Q: What does r²SCAN give for cubic spinel Co2NiO4?
A: The E_form is -1.27 eV/atom.

Task: estimate the BLYP result for TiV2NbO8 (Cmm2) (remark: doubtful: it includes the strain energy of another functional's geometry).
Answer: E_form -2.80 eV/atom

Task: estimate the MACE-MPA-0 (machine-learned potential) result for tetragonal La2PbS6Sn (I4/m, #87).
Answer: E_form -1.04 eV/atom

Q: What does PBE give for defect chalcopyrite HgIn2Se4?
A: The E_form is -0.46 eV/atom.

Task: estimate the LDA result for monoclinic BiInNb (Cc, #9) (remark: doubtful: it includes the strain energy of another functional's geometry).
Answer: E_form 0.03 eV/atom

Q: What does PET-OMAD-S (machine-learned potential) give for orthorhombic ordered In0.5Ga0.5P0.5Sb0.5 (Pmm2, #25)?
A: The E_form is -0.13 eV/atom.

Q: What does PBEsol give for orthorhombic NbO4Ru (Cmmm, #65) (remark: doubtful: it includes the strain energy of another functional's geometry)?
A: The E_form is -1.88 eV/atom.

Task: estimate the LDA result for tetragonal MnNiSb (I-4m2, #119) (remark: not the ground state).
Answer: E_form -0.01 eV/atom

Task: estimate the PBEsol result for tetragonal O6Pb2SnTi (P4/mmm, #123).
Answer: E_form -1.92 eV/atom

Task: estimate the RPBE+D3 result for trigonal ordered In0.5Ga0.5Sb (P3m1, #156) (remark: doubtful: it includes the strain energy of another functional's geometry).
Answer: E_form -0.13 eV/atom

Task: estimate the PBEsol result for rhombohedral Pb3S4SeZn2 (R3m, #160).
Answer: E_form -0.58 eV/atom

Task: estimate the MACE-MPA-0 (machine-learned potential) result for tetragonal AlKO6Zr2 (P4/mmm, #123).
Answer: E_form -2.43 eV/atom

Q: What does PBE+D3(BJ) give for tetragonal ordered Cd0.2Zn0.8Se (I-4m2, #119) (remark: doubtful: it includes the strain energy of another functional's geometry)?
A: The E_form is -0.64 eV/atom.

Task: estimate the r²SCAN result for monoclinic GeIn2O7Si (Cm, #8).
Answer: E_form -2.20 eV/atom

Q: What does AM05 give for cubic Co4NbTi (F-43m, #216) (remark: doubtful: it includes the strain energy of another functional's geometry)?
A: The E_form is -0.30 eV/atom.

Q: What does TPSS give for Sc2ZnPb (P4/mmm) (remark: doubtful: it includes the strain energy of another functional's geometry)?
A: The E_form is -0.34 eV/atom.